Simulation summary

amorphous SiO2 with 4.1 OH per nm², band of the O-H stretch of OH bonded to Hf (the lower in wavenumber of 2 such; one mode per cell) at the reacting site after the step O-H* + O-Hf(OH)3* → (O)2Hf(OH)2* + H2O (earlier: HfCl4 binds at O-H and loses Cl as HCl, then H2O replaces the grafted group's Cl with OH, releasing HCl (three times)), 1.5 nm² cell by rev-vdW-DF2 (remark: one small patch, and a learned potential made the glass; the product may have lower forms) -> mean length of the bonds involved in the stretch 0.971 Å
β-Si3N4(0001) with 6.0 NH2 and 6.0 NH per nm², band of the Hf-N stretch of NH2 bonded to Hf and N (mixed with the symmetric Hf-N stretch of NH2 bonded to Hf and Si; one mode per cell) at the reacting site after the step N-HfCl3* + N2H4 → N-HfCl2(NHNH2)* + HCl (earlier: HfCl4 binds at N-H and loses Cl as HCl), 1.5 nm² cell by r2SCAN+rVV10 (remark: the product may have lower forms) -> mean length of the bonds involved in the stretch 2.295 Å, Cartesian spring constant between the bonded atoms along the internuclear axis 5.2 eV/Å²